Computed values

formula  system  theory  remark  result
amorphous SiO<sub>2</sub> (4.1 F nm⁻²)  etch step (*O)2SiF2 + F(g) → (*O)SiF3 + *O• (F• breaking the Si-O back bond, from the Si side), Si site with initial d(Si–F) = 1.56, 1.58 Å and d(Si–O) = 1.60, 1.61 Å, 1.45 nm² supercell  HSE06-D3(BJ)//r2SCAN+rVV10  this method missed its lab check on barriers; one patch of a glass that a learned potential made; one site of one small amorphous model; semilocal DFT tends to lower or remove radicals' barriers; the surface is metastable, as it has a lower form  barrier height measured from the adsorbed state 0.18 eV; relative energy of the transition state, with the separated reactants as zero 0.02 eV; E<sub>a</sub>,rev 0.35 eV; effective barrier, defined as the largest rise from any state to a later state 0.18 eV
β-Si<sub>3</sub>N<sub>4</sub>(0001) terminated with 6.0 NH<sub>2</sub> and 6.0 NH groups per nm²  reaction N-H* + SiH3Me → N-SiH2Me* + H2 (first ligand exchange), simulation cell of area 1.50 nm²  rev-vdW-DF2//r2SCAN+rVV10  r2SCAN+rVV10 missed its lab check on barriers  intrinsic activation energy (adsorbed state to transition state) 1.44 eV; energy of the activated complex with the isolated reactants taken as zero 1.16 eV; activation barrier for the reverse reaction, starting from the adsorbed products 1.86 eV; effective barrier with desorption included (largest climb from any state to a later one along the reaction path) 1.44 eV
(100) surface of Si<sub>0.5</sub>Ge<sub>0.5</sub> in the 2×1 reconstruction with one H at each end of every dimer  etch step (*Si)GeH3 + *Ge-H → *Si + *Ge + GeH4(g) (GeH4 leaving, with a neighbour's H; once the site has reacted with 2 H2), reaction site: Ge, initial bonds to H: 1.53, 1.53 and 1.54 Å, to Si: 2.40 Å, bond broken: 2.40 Å, cell area: 1.22 nm²  HSE06-D3(BJ)//r2SCAN+rVV10  r2SCAN+rVV10 missed its lab check on barriers; one random arrangement of the alloy  energy barrier 1.79 eV
clean m-HfO<sub>2</sub>(-111)  ligand transfer O* + Hacnac → O-H* + acnac* (acnac = 4-iminopent-2-en-2-olate), which hands acnac to a top Hf atom (originally bonded to 6 O), cell area 1.31 nm²  r2SCAN+rVV10  not checked against measurements; the barrier may be largely the molecule's release from another site  barrier height measured from the adsorbed state 0.40 eV; relative energy of the transition state, with the separated reactants as zero -1.82 eV; E<sub>a</sub>,rev 0.47 eV
(110) face of GaP, otherwise bare  reaction CH3* + H* → CH4(g) (recombinative desorption) at two bonded surface atoms (Ga-CH3 and P-H), simulation cell of area 1.25 nm²  r2SCAN+rVV10  this method missed its lab check on barriers; a higher saddle may lie on the way  activation energy 1.80 eV; activation barrier for the reverse reaction, starting from the adsorbed products 1.82 eV
InF<sub>3</sub> (01-12) surface  ligand transfer F* + AlCl(CH3)2 → CH3* + AlFCl(CH3), which hands CH3 to a top In atom (originally bonded to 6 F; already with 2 CH3 in place of as many F), cell area 1.17 nm²  HSE06-D3(BJ)//r2SCAN+rVV10  r2SCAN+rVV10 missed its lab check on barriers; a higher saddle may lie on the way; a lower path may exist; other bonds change too; the barrier may be largely the molecule's release from another site  barrier height measured from the adsorbed state 1.96 eV; relative energy of the transition state, with the separated reactants as zero -0.64 eV; reverse activation barrier relative to the adsorbed products 2.35 eV; overall activation energy with desorption included, taken as the largest climb from any state to a later one 2.84 eV
otherwise H-saturated Ge(001)(2×1)  reaction AlCl3(g) → AlCl2* + Cl* (dissociative adsorption) at the two atoms of one dimer (bare Ge and bare Ge), surface supercell of 2.56 nm²  HSE06-D3(BJ)//r2SCAN+rVV10 with a ωB97M-V cluster correction  r2SCAN+rVV10 missed its lab check on barriers; no saddle was found  ΔE‡ (from the adsorbed state) 0.42 eV
hydroxylated α-phase Al<sub>2</sub>O<sub>3</sub>(0001) at 15.3 bridging OH per nm²  reaction O-H* + O-Al(OiPr)2* → (O)2Al(OiPr)* + iPrOH (later ligand exchange; following O-H* + Al(OiPr)3 → O-Al(OiPr)2* + iPrOH; the grafted Al is bonded to one O and two OH of the surface), simulation cell of area 1.37 nm²  r2SCAN+rVV10  this method missed its lab check on barriers  activation energy 0.38 eV; activation barrier for the reverse reaction, starting from the adsorbed products 0.54 eV; effective barrier with desorption included (largest climb from any state to a later one along the reaction path) 0.91 eV
Hf<sub>2</sub>Si<sub>2</sub>O<sub>5</sub>N<sub>2</sub> in non-crystalline form  reaction Si-N + HCl → Si-Cl + H-N of one molecule with one Si-N bond, single site selected for low E<sub>TS</sub>, d(Si–N) = 1.75 Å, attacked Si bonded to 2 O + 2 N, leaving N to 3 Si, ∠Si–N–Si = 110° and 120° from this bond  r2SCAN on r2SCAN+rVV10 geometries  barely checked against measurements; a learned potential made the glass; other bonds change too; probably about 0.2 eV too low, to judge by coupled cluster on molecules; the search is unsure in glasses with a metal; includes the molecule's move from another atom, where it may react more easily; the attacked bond doesn't fully break; a higher saddle may lie on the way  E<sub>a</sub> (from the molecule's lowest state next to the bond) 0.51 eV
a-Ta<sub>2</sub>O<sub>5</sub> surface, OH coverage 4.7 nm⁻²  reaction O-Ti(OiPr)3* + H2O → O-Ti(OH)(OiPr)2* + iPrOH (co-reactant's ligand exchange; following O-H* + Ti(OiPr)4 → O-Ti(OiPr)3* + iPrOH; the grafted Ti is bonded to two O and one OH of the surface), surface supercell of 1.27 nm²  rev-vdW-DF2//r2SCAN+rVV10  r2SCAN+rVV10 missed its lab check on barriers; one patch of a glass that a learned potential made; the barrier may be largely the molecule's release from another site  ΔE‡ (from the adsorbed state) 0.80 eV; ΔE‡ measured from the infinitely separated reactants 0.19 eV; E<sub>a</sub>,rev (from adsorbed products) 0.03 eV
fluorinated wurtzite ZnO(10-10), with 11.9 F per nm²  ligand transfer F* + Al(CH3)2(OCH3) → OCH3* + AlF(CH3)2, which hands OCH3 to a top Zn atom (originally bonded to 4 F and 1 O), 1.34 nm² cell  RPBE//r2SCAN+rVV10  r2SCAN+rVV10 missed its lab check on barriers; a higher saddle may lie on the way; a lower path may exist; the surface is metastable, as it has a lower form  barrier height measured from the adsorbed state 2.36 eV; relative energy of the transition state, with the separated reactants as zero 1.54 eV
chlorine-passivated Si(100)-2×1 surface with one chlorine atom on each dimer atom  etch step (*Si)2(*SiCl)Si• + Cl2(g) → (*Si)2(*SiCl)SiCl + Cl(g) (the dangling bond taking Cl from Cl2), in-plane cell area of 1.18 nm²  rev-vdW-DF2//r2SCAN+rVV10  r2SCAN+rVV10 missed its lab check on barriers; a higher saddle may lie on the way; semilocal DFT tends to lower or remove radicals' barriers  barrier height ΔE‡ above the adsorbed pre-reaction complex 0.07 eV
LaF<sub>3</sub> (0001) surface  ligand transfer F* + SiHCl3 → Cl* + SiHFCl2, which hands Cl to a top La atom (originally bonded to 9 F), cell area 1.33 nm²  rev-vdW-DF2//r2SCAN+rVV10  r2SCAN+rVV10 missed its lab check on barriers; a higher saddle may lie on the way; other bonds change too  barrier height measured from the adsorbed state 0.17 eV; relative energy of the transition state, with the separated reactants as zero -0.37 eV; reverse activation barrier relative to the adsorbed products 0.54 eV
hydroxylated rutile SnO<sub>2</sub>(110) with 4.7 terminal OH and 4.7 bridging OH per nm²  reaction O-ZnMe* + H2O → O-Zn(OH)* + CH4 (co-reactant's ligand exchange; following O-H* + ZnMe2 → O-ZnMe* + CH4; the grafted Zn is bonded to one O and one OH of the surface), surface supercell of 1.29 nm²  HSE06-D3(BJ)//r2SCAN+rVV10  r2SCAN+rVV10 missed its lab check on barriers; sensitive to the slab's thickness  ΔE‡ (from the adsorbed state) 1.14 eV; ΔE‡ measured from the infinitely separated reactants 0.29 eV
LaAlO<sub>3</sub> in non-crystalline form  reaction Al-O + H2O → Al-OH + H-O of one molecule with one Al-O bond, for one 1.75 Å bond taken as typical, with O (coordinated to 2 Al and 2 La, at 85°, 121° and 126° to the bond) displaced from the attacked Al (4-fold coordinated by O)  rev-vdW-DF2 on r2SCAN+rVV10 geometries  barely checked against measurements; a learned potential made the glass; other bonds change too; probably about 0.2 eV too low, to judge by coupled cluster on molecules; the search is unsure in glasses with a metal; includes the molecule's move from another atom, where it may react more easily  E<sub>a</sub> (from the molecule's lowest state next to the bond) 0.59 eV
otherwise Cl-covered Ge(001)-2×1  reaction Cl* + H* → HCl(g) (recombinative desorption) at the two atoms of one dimer (Ge-Cl and Sn-H), 2.56 nm² cell  r2SCAN+rVV10  this method missed its lab check on barriers  activation barrier 1.38 eV; E<sub>a</sub>,rev (from adsorbed products) 0.57 eV; overall reaction barrier, maximum energy rise from any state to a subsequent state, including product desorption 1.53 eV
five-coordinate site of α-AlF<sub>3</sub>(01-12)  ligand transfer F* + HCl → Cl* + HF, which hands Cl to a top Al atom (originally bonded to 5 F), cell area 1.92 nm²  rev-vdW-DF2//r2SCAN+rVV10  r2SCAN+rVV10 missed its lab check on barriers; no saddle was found; the ligand ends on another atom  barrier height measured from the adsorbed state 1.29 eV
hydroxylated TiO<sub>2</sub> (anatase) (001), 4.7 terminal OH/nm^2  reaction O-H* + MgCp2 → O-Mg(C5H5)* + CpH (first ligand exchange), surface supercell of 1.28 nm²  RPBE//r2SCAN+rVV10  r2SCAN+rVV10 missed its lab check on barriers; a structure isn't fully relaxed; charge probably enters the slab's conduction band, so it's sensitive to the k-mesh and method  ΔE‡ (largest minimum-to-saddle-point energy rise) 0.55 eV
OSG (SiCOH) with one methyl group per three Si atoms (modeled as Si<sub>30</sub>C<sub>10</sub>O<sub>55</sub>H<sub>30</sub>)  reaction Si-CH3 + H2S → Si-SH + CH4 of one molecule with one Si-CH3 bond, for the bond with the lowest-energy transition state found  r2SCAN+rVV10  barely checked against measurements; the glass is a bond-switching model; probably about 0.2 eV too low, to judge by coupled cluster on molecules  E<sub>a</sub> (from the molecule's lowest state next to the bond) 2.42 eV
otherwise H-saturated 3C-SiC(001)-2×1 slab  reaction H2O(g) → OH* + H* (dissociative adsorption) at the two atoms of one dimer (bare Si and bare Si), surface supercell of 1.52 nm²  HSE06-D3(BJ)//r2SCAN+rVV10  r2SCAN+rVV10 missed its lab check on barriers  ΔE‡ (from the adsorbed state) 0.39 eV; ΔE‡ measured from the infinitely separated reactants -0.91 eV; reverse reaction barrier 3.07 eV
MgSiO<sub>3</sub> in non-crystalline form  reaction Mg-O + H2 → Mg-H + H-O of one molecule with one Mg-O bond, for the bond with the lowest-energy transition state found  r2SCAN on r2SCAN+rVV10 geometries  barely checked against measurements; a learned potential made the glass; probably about 0.2 eV too low, to judge by coupled cluster on molecules; the search is unsure in glasses with a metal; a higher saddle may lie on the way  E<sub>a</sub> (from the molecule's lowest state next to the bond) 0.85 eV
a-InGaZnO<sub>4</sub> surface, OH coverage 6.9 nm⁻²  reaction O-H* + Si2Cl6 → O-Si(SiCl3)Cl2* + HCl (first ligand exchange; SiCl3 = trichlorosilyl), surface supercell of 1.16 nm²  ωB97M-V//r2SCAN+rVV10  r2SCAN+rVV10 missed its lab check on barriers; a barrierless path may exist; a higher saddle may lie on the way; a lower path may exist; a more strongly bound state lies off this path; one patch of a glass that a learned potential made  ΔE‡ (from the adsorbed state) 0.77 eV; overall reaction barrier, maximum energy rise from any state to a subsequent state, including product desorption 0.77 eV
Ir(111) with 8.8 F per nm² on its terrace  etch step *IrF5 + *F → IrF6(g) (the Ir is an adatom, and takes F from the terrace), 1.02 nm² cell  r2SCAN+rVV10  not checked against measurements; a lower path may exist; a structure isn't fully relaxed; its electronic state is in doubt; the path was followed in a higher electronic state  activation barrier 1.69 eV; reverse activation barrier relative to the adsorbed products 0.95 eV